First-principles data

compound & symmetry & method & result \\
\hline
Ga$_6$Se & P$\bar{1}$ & DFT-r2SCAN & net magnetic moment μ 0.00 μB/atom \\
Cs5Ag5ZnAs4 & P2/m & r2SCAN+rVV10 & density 5.02 g/cc; E$_{hull}$ (compound itself excluded from the hull) 53 meV per atom; atomization energy per atom 2.63 eV atom⁻¹ \\
CoWNb$_2$B$_3$(1 3 0) surface & Cmcm & DFT-r2SCAN & γ$_{surf}$ 3.19 J/m² \\
CrC3O6 & R-3 & r2SCAN+U+rVV10 & density 2.04 g/cc; E$_{hull}$ (compound itself excluded from the hull) 99 meV per atom \\